First-principles data

Si(OH)3–CH3 + HF (aqueous Si–C cleavage, low-k organosilicate cluster model) (no further explicit waters, etchant at 1 mol/L, associative path) was studied in r2SCAN-D4/SMD//B3LYP-D4 (remark: this method missed its lab check; the change with temperature is unreliable), where its log10 of the Eyring rate per bond in s⁻¹ (80 °C, 1 mol/L of etchant) equals -8.9.

Within r2SCAN meta-GGA, substitutional B on an Si site at the coincidence interface between tetragonal WSi2(110) and Si-terminated cubic 3C-SiC(111) (interfacial solute density of one atom per 0.71 nm², 4:9 surface cells in coincidence at 0.2°, SiC side strained by -1.7% and -2.5%) (remark: this method missed its lab check; an idealized interface, with no sites tried inside the SiC; includes a transfer of charge that parted faces wouldn't have) is found to have a Rice-Wang change in the work of separation per solute atom (negative if embrittling) (solute on the SiC fracture surface) of -0.96 eV and a change in the work of separation per area (solute on the SiC fracture surface) of -0.22 J/m².

the decomposition of SiH2F* into SiHF* and H* over Ni/Si-terminated NiSi(010) (lattice constants ordered b < a < c) was studied in harmonic transition-state theory on rev-vdW-DF2 (remark: this method missed its lab check on barriers; a bond is so stretched that an adsorbate may be little more than its pieces; the saddle has no imaginary mode on a rigid slab; the barrier may be too low, as DFT didn't follow the whole path), where its log10 of the forward rate constant in s⁻¹ (200 °C) equals 10.7, its log10 of the forward rate constant in s⁻¹ (300 °C) equals 11.1 and its log10 of the forward rate constant in s⁻¹ (400 °C) equals 11.3.

a titanium adatom on gold (111) was studied in r2SCAN+rVV10 (remark: this method missed its lab check on barriers; the adatom is metastable, as it's lower once it enters or rearranges the surface), where its hopping diffusion barrier in the easiest direction equals 0.028 eV and its barrier for exchange with a surface atom equals 0.339 eV.